Calculated properties

* M-phase (P21/c) HfO2 (-111) film with 6 layers of metal ions and vacuum on both sides, bare, doped with 2 N for O and 1 O vacancy per 44 Å² cell, dopants in the outermost cation layer: PBEsol on r2SCAN+rVV10 geometries (remark: the same calculation in r2SCAN+rVV10 missed its lab check) segregation energy (mid-slab reference, negative values favourable) -0.486 eV per N
* unsupported 6-cation-layer Hf0.5Zr0.5O2 (101) slab cleaved from the tetragonal P42/nmc phase, indexed on a 3.6 × 3.6 × 5.2 Å cell, Hf and Zr in alternate planes, bare, doped with 2 N for O and 1 O vacancy per 45 Å² cell, dopants in the second cation layer: r2SCAN+rVV10 (remark: this method missed its lab check; the doped film is only metastable; the doped film is only metastable with the dopants in the middle) segregation energy (mid-slab reference, negative values favourable) -0.590 eV per N